{"compound": "clean RuAl(110) surface after uptake of 1.0 H atoms/nm²", "system": "reaction 1/2 H2(g) → H(surface), 1.00 nm^2 surface supercell", "method": "RPBE//r²SCAN+rVV10", "remark": "r2SCAN+rVV10 missed its lab check; r2SCAN+rVV10's magnetism here may be an artefact", "mean reaction energy (from zero up to this coverage) [eV]": -0.51}
{"compound": "2H-molybdenum disulfide", "system": "C(S)", "method": "DD-RSH-CAM", "remark": "a further charge may be stable", "highest stable charge [e]": 0.00, "lowest stable charge [e]": -1}
{"compound": "LuRh3B2", "space_group": "P6/mmm, #191", "system": "r²SCAN geometry", "method": "LAK + Boltzmann transport with a constant mean free path", "remark": "the same calculation in r2SCAN missed its lab check; may not be converged; so anisotropic that a polycrystal's value can lie far from the mean", "apparent carrier density from the size of the mean Hall coefficient at 295 K [×10²² cm⁻³]": 3.10, "Hall mobility at 295 K per nm of mean free path [cm²/(V s)]": 1.60}
{"compound": "180° DW on (10-10) in wurtzite-type Al0.583Mg0.278Ta0.139N", "system": "inversion domain boundary of zigzag IDB* type, one randomly generated alloy arrangement with 216 sites", "method": "HSE06 on r²SCAN+rVV10 geometries", "remark": "not checked against measurements; the walls aren't all flat", "wall energy [mJ/m²]": 172, "mean barrier for the wall to move one step, held flat [mJ/m²]": 267}
{"compound": "non-crystalline SiO2 bearing 4.1 fluorine atoms per nm²", "system": "etch step (*O)2SiF2 + CHF3(g) → (*O)SiF3 + *OCHF2 (CHF3 breaking the Si-O back bond), reacting Si: initial d(Si-F) = 1.56, 1.58 Å, d(Si-O) = 1.60, 1.61 Å, 1.61 Å bond broken, 1.45 nm² supercell", "method": "transition-state theory on r²SCAN+rVV10", "remark": "this method missed its lab check on barriers; one patch of a glass that a learned potential made; one site of one small amorphous model; the surface is metastable, as it has a lower form", "log10 of the rate of crossing the barrier in s⁻¹ (from the gas at 1 Torr, per free site, 25 °C)": -35.5, "log10 of the rate of crossing the barrier in s⁻¹ (from the gas at 1 Torr, per free site, 250 °C)": -19.6, "log10 of the rate of crossing the barrier in s⁻¹ (from the gas at 1 Torr, per free site, 600 °C)": -10.9, "log10 of the rate constant of crossing the barrier in s⁻¹ (from the adsorbed state, 25 °C)": -30.8, "log10 of the rate constant of crossing the barrier in s⁻¹ (from the adsorbed state, 250 °C)": -12.6, "log10 of the rate constant of crossing the barrier in s⁻¹ (from the adsorbed state, 600 °C)": -3.0}
{"compound": "tetragonal (P42/nmc) ZrO2 doped with 18.8 at.% Sn (cation basis)", "system": "zero stress, one Zr26Sn6O64 special quasirandom structure (SQS)", "method": "DFT-LDA", "remark": "not checked against measurements", "mean optical permittivity": 5.46}
{"compound": "Y-doped layered hexagonal Zn0.67Mg0.33O with charge-compensating cation vacancies (Y on 8.33%, vacancies on 4.17% of cation sites), layers held flat", "system": "zero stress, one Zn26Mg16Y4O48 special quasirandom structure (SQS)", "method": "DFT (r2SCAN)", "remark": "not checked against measurements", "lattice constant a [Å]": 3.495, "lattice constant c [Å]": 4.355}
{"compound": "non-crystalline In–Ga–Zn oxide with [In]:[Ga]:[Zn] = 4:1:1", "system": "O atom (neighbours In at 2.03 Å (which has 4 O), In at 2.14 Å (4 O), In at 2.17 Å (6 O); 2.0 Å from the defect) at an O vacancy (charge +2; the missing O was bonded to 4 In; nearest metals In at 2.2 Å, In at 2.2 Å, In at 2.7 Å, In at 3.4 Å and In at 3.7 Å)", "method": "r²SCAN ΔSCF", "remark": "not checked against measurements; a learned potential made the glass; includes a lasting rearrangement of the glass; without the cell's charged background, about 0.2 eV higher per unit of positive charge", "core-level O 1s binding-energy shift (relative to its element's mean in the defect-free film) [eV]": 0.19}
{"compound": "Al3Li", "space_group": "Pm-3m", "system": "0.2 at.% excess Al", "method": "RPBE + transition-state theory with r²SCAN vibrations", "remark": "the same calculation in r2SCAN missed its lab check on diffusion in compounds; a lower path may exist", "Arrhenius activation energy at 300 °C of the net-transport (not tracer) diffusivity of Al [eV]": 1.54, "log10 of the net-transport (not tracer) diffusivity of Al in cm²/s at 100 °C": -21.9, "log10 of the net-transport (not tracer) diffusivity of Al in cm²/s at 300 °C": -14.6, "log10 of the net-transport (not tracer) diffusivity of Al in cm²/s at 400 °C": -12.6}
{"compound": "h-BN-like GaN with 12.5% Sc substitution on the cation sublattice, layers constrained to be planar", "system": "zero stress, one Ga42Sc6N48 special quasirandom structure (SQS)", "method": "DFT-LDA", "lattice constant a [Å]": 3.334, "lattice constant c [Å]": 4.588}
{"compound": "2×1-reconstructed Si(100) slab with both atoms of every dimer singly H-terminated", "system": "surface Si atom (bonded to 3 Si, and to Si of the adsorbate; level with the adsorbate-free surface's top heavy atom) beside the adsorbed product of the step Si-H* + Si(nPr)Cl3 → Si-Si(nPr)Cl2* + HCl, surface concentration Γ = 0.85 nm⁻²", "method": "r²SCAN+rVV10", "remark": "the product may have lower forms", "shortest bond length Si-Si [Å]": 2.36, "longest bond length Si-Si [Å]": 2.41, "bond length Si-Si (to the adsorbate) [Å]": 2.34}
{"compound": "aqueous conversion of [Cu(C4H2O4)(H2O)3] (square pyramidal, doublet, ligand bound by 2 carboxyl O) to [Cu(C4H2O4)(H2O)5] (octahedral, doublet, ligand bound by 1 carboxyl O)", "system": "balanced by liquid water; ligand, in any protonation state: maleate", "method": "LC-ωPBE-D3(BJ)/SMD//B3LYP-D4 with no outer waters", "remark": "not checked against measurements", "standard Gibbs energy change at 25 °C [kJ/mol]": 29.9}
{"compound": "the aqueous cleavage of the Si-Si bond of Si(GeH3)(SiH3)(OH)-SiH3 (a cluster model of SiGe) by OH⁻", "system": "3 further explicit waters, etchant at 1 mol/L, associative path", "method": "LC-ωPBE-D3(BJ)/SMD//B3LYP-D4", "remark": "this method missed its lab check", "Gibbs energy of the product complex relative to the separated reactants (25 °C) [kJ/mol]": -80.5}
{"compound": "pristine (110) facet of GaP", "system": "reaction SiH4(g) → SiH3* + H* (dissociative adsorption; SiH3 goes to the P atom and H to the Ga atom) at two bonded surface atoms (bare Ga and bare P), slab area 1.25 nm² per cell", "method": "r²SCAN+rVV10", "remark": "not checked against measurements", "adsorption energy before reaction (negative if bound) [eV]": -0.39, "reaction energy (from the separated reactants to the product) [eV]": -0.92}
{"compound": "wurtzite AlN co-doped with Sr (4.17% of cation sites) and Ge (4.17% of cation sites)", "system": "zero stress, one Al44Sr2Ge2N48 special quasirandom structure (SQS)", "method": "DFT (r2SCAN)", "longitudinal sound speed along c at open circuit [km/s]": 10.41}
{"compound": "brookite TiO2 with 2 Mg for Ti and 2 O vacancies in 8 formula units", "system": "relaxed to zero stress, lowest-energy configuration sampled, SG P21", "method": "r²SCAN+rVV10", "remark": "not checked against measurements; the brookite cell is partly reconstructed; the brookite cell's phonons weren't tested", "mean bond length of Ti [Å]": 1.913, "effective coordination number of Ti": 5.1, "mean bond length of Mg [Å]": 2.011, "effective coordination number of Mg": 4.6}
{"compound": "singly coordinated O bonded to one Al near the a-Al2O3/monolayer WSe2 interface", "system": "depth in a-Al2O3 = 1.2 Å, relative to interface 2", "method": "TASK", "remark": "one site in one model; one charge is only metastable; not converged with the cell's size; the same calculation in HSE06 missed its lab check", "transition level above valence band of monolayer WSe2 (+1/0) [eV]": -1.62}
{"compound": "Ru(C6H6)(tmm) adsorbed on Ru(0001)", "system": "tmm: trimethylenemethane", "method": "r²SCAN+rVV10//rev-vdW-DF2", "remark": "the same calculation in rev-vdW-DF2 missed its lab check on binding energies", "harmonic free energy of adsorption at 10 Pa (200 °C) [eV]": -0.88, "harmonic free energy of adsorption at 10 Pa (300 °C) [eV]": -0.62, "harmonic free energy of adsorption at 10 Pa (400 °C) [eV]": -0.37}
{"compound": "nickel (111) surface, bare before adsorption, with 1.6 × 10¹⁴ Cl atoms/cm² adsorbed", "system": "0.62 nm^2 surface supercell", "method": "rev-vdW-DF2//r²SCAN+rVV10", "remark": "r2SCAN+rVV10 missed its lab check on level shifts", "work function [eV]": 5.30, "change in work function from the unmodified surface [eV]": -0.05}
{"compound": "dimerized Si0.5Ge0.5(100)-(2×1) with all dimer atoms singly capped by chlorine", "system": "etch step (*Ge)2SiCl2 + HCl(g) → (*Ge)SiCl3 + *GeH (HCl breaking the Si-Ge back bond; once the site has reacted with 1 HCl), reacting Si: initial d(Si-Cl) = 2.05, 2.07 Å, d(Si-Ge) = 2.40, 2.41 Å, 2.41 Å bond broken, 1.22 nm² supercell", "method": "r²SCAN+rVV10", "remark": "this method missed its lab check on barriers; includes the strain of a crowded layer; one random arrangement of the alloy", "activation barrier (from the adsorbed state) [eV]": 1.57, "transition-state energy (relative to the separated reactants) [eV]": 1.39, "overall barrier (largest rise from any state to a later one) [eV]": 1.57}
{"compound": "amorphous Al2O3 with 7.2 OH per nm²", "system": "3-hexyne adsorbed, 1.11 nm² cell, gas at 10 Pa", "method": "transition-state theory on optB88-vdW//r²SCAN+rVV10", "remark": "not checked against measurements; includes a surface proton's move; one patch of a glass that a learned potential made; the slab has a lower form", "log10 of the equilibrium fractional coverage by the intact molecule, ignoring reactions (250 °C)": -5.0}
{"compound": "anatase TiO2 with 2 Hf for Ti in 8 formula units", "system": "one quasi-random cell, stress-free, space group C2/m", "method": "r²SCAN+rVV10", "remark": "not checked against measurements", "mean bond length of Ti [Å]": 1.952, "effective coordination number of Ti": 5.9, "mean bond length of Hf [Å]": 2.053, "effective coordination number of Hf": 6}
{"compound": "gaseous W(N2)⁻", "system": "quartet, anion of: (dinitrogen)tungsten", "method": "ωB97X-D3(BJ)", "remark": "a ground state's spin is unsure", "zero-point energy [eV]": 0.184}
{"compound": "free-standing wz-ZnO(0001) (bulk space group P6_3mc, thickness of 4 cation layers)", "system": "2×2 supercell, 2 F⁻ adsorbed on the positive surface and as many H⁺ on the negative surface per 36 Å² cell", "method": "r²SCAN+rVV10", "remark": "not checked against measurements", "spacing between cation layers 1 and 2 (counted from the polarization's positive face) [Å]": 2.603, "spacing between cation layers 2 and 3 (counted from the polarization's positive face) [Å]": 2.604, "spacing between cation layers 3 and 4 (counted from the polarization's positive face) [Å]": 2.615}
{"compound": "aqueous-phase Si–N bond cleavage by H2O, aided by F⁻, in the SiN_x model cluster SiF3-N(SiH3)2", "system": "extra explicit waters: 3, etchant: 1 M, mechanism: associative", "method": "ωB97M-V/C-PCM//B3LYP-D4", "remark": "this method missed its lab check", "Gibbs energy of the fourth intermediate relative to the separated reactants (adduct, 25 °C) [kJ/mol]": -24.4, "Gibbs energy of the fifth intermediate relative to the separated reactants (adduct, 25 °C) [kJ/mol]": 16.0, "Gibbs energy of the product complex relative to the separated reactants (25 °C) [kJ/mol]": -36.5}
{"compound": "oxygen vacancy in 5:1:3 amorphous In-Ga-Zn oxide (In:Ga:Zn cation ratio)", "system": "168-atom supercell, sample 2", "method": "HSE06 (relaxed in HSE06) + transition-state theory with r²SCAN prefactors", "remark": "a learned potential made the glass; not checked against measurements; the highest saddle's energy is only estimated; corrected for the glass's own relaxation", "log10 of the defect's diffusivity in cm²/s (charge +2, at 100 °C)": -18.0, "log10 of the defect's diffusivity in cm²/s (charge +2, at 200 °C)": -14.6, "log10 of the defect's diffusivity in cm²/s (charge +2, at 300 °C)": -12.4, "log10 of the defect's diffusivity in cm²/s (charge +2, at 400 °C)": -10.9}
{"compound": "monoclinic hafnium oxide", "space_group": "P2_1/c, #14", "system": "Se(O), minimum-energy configuration at every charge state", "method": "DFT (r2SCAN)", "remark": "not checked against measurements", "relaxation volume (charge -1, Fermi level at the valence band top) [Å³]": 9.3, "relaxation volume (charge -1, Fermi level at the conduction band bottom) [Å³]": 8.4}
{"compound": "Yb-doped wurtzite AlN with Yb on 33.3% of cation sites", "system": "unstressed single-domain crystal, disorder represented by a single Al32Yb16N48 quasirandom cell", "method": "hybrid DFT (HSE06)", "remark": "the same calculation in r2SCAN+rVV10 missed its lab check", "piezoelectric constant d33 [pm/V]": 17.8, "piezoelectric constant d31 [pm/V]": -7.3, "piezoelectric constant d15 [pm/V]": -3.8, "piezoelectric constant d33,f of a clamped film (along c) [pm/V]": 9.71}
{"compound": "MgCl2(10-14)", "system": "reaction Mg(C2H5)* + Cl* + C2H6(g) → Mg(C2H5)2* + HCl(g) at a top Mg atom (originally bonded to 5 Cl), 1.56 nm² cell", "method": "r²SCAN+rVV10", "remark": "not checked against measurements", "reaction energy of the ligand's uptake [eV]": 2.98}
{"compound": "gaseous Ge(allyl)Cl3⁻", "system": "doublet, anion of: (allyl)trichlorogermane", "method": "ωB97X-D3(BJ)", "smallest Cl-Ge-allyl angle [degrees]": 87, "largest Cl-Ge-allyl angle [degrees]": 125}
{"compound": "gas-phase reaction Hf(OEt)4 → HfH(OEt)3 + MeCHO", "method": "ωB97M-V//PBE0-D3(BJ)", "remark": "not checked against measurements", "reaction enthalpy at 298 K [kJ/mol]": 218.6, "Gibbs energy of reaction at 298 K and 1 bar [kJ/mol]": 171, "Gibbs energy of reaction at 500 K and 1 bar [kJ/mol]": 135, "Gibbs energy of reaction at 700 K and 1 bar [kJ/mol]": 98}
{"compound": "Mn_W with an adjacent S vacancy in freestanding single-layer 2H-WS2", "method": "dielectric-dependent range-separated hybrid r²SCAN", "remark": "such values missed their lab check", "transition level above valence band (+1/0) [eV]": 0.49, "transition level below conduction band (+1/0) [eV]": 2.44, "transition level relative to the vacuum level (+1/0) [eV]": -5.95, "transition level above valence band (0/-1) [eV]": 1.84, "transition level below conduction band (0/-1) [eV]": 1.09, "transition level relative to the vacuum level (0/-1) [eV]": -4.59}